Simulation summary

Zn8Pt2Mn (No. 71), (010)-oriented surface, 10.5 Å film; r2SCAN+rVV10 (remark: not the ground state; doubtful); spin polarization P close to the Fermi level -3.34 %
Co3Si (No. 225), neutral Si vacancy defect (v_Si), 32-atom cell; PBEsol+DMFT; largest long-lived d-shell local moment in the paramagnetic state 1.519 μB; largest instantaneous d-shell magnetic moment 1.818 μB
YLa2Mg (No. 99), (110)-oriented surface, 7.8 Å film; HSE06; workfunction 3.01 eV
Al3GaGe2O10 (Pnn2); PBEsol; ΔEf -2.43 eV per atom
CrAlSe3 (P21/m), sheet, 1 layer; PBEsol+DMFT; largest long-lived d-shell local moment in the paramagnetic state 3.247 μB; largest instantaneous d-shell magnetic moment 3.442 μB
Ru3TiSc2Si3 (No. 38), (010)-oriented surface, 5.8 Å film; PBEsol; electronic density of states near the Fermi level (within about 0.2 eV) 0.879 states/eV per atom
AlGa3P3Sb (No. 160), neutral P-on-Ga antisite defect (P_Ga) (next to 4 P), 32-atom cell; LDA; calculated E_gap (HOMO-LUMO) 0.000 eV
CdMg3O4 (No. 31), Ga substituting for Mg (Ga_Mg) (site 1 of 2), 1 in 12; PET-OMat-S+D3(BJ) (machine-learned potential); substitution energy E_sub 2.09 eV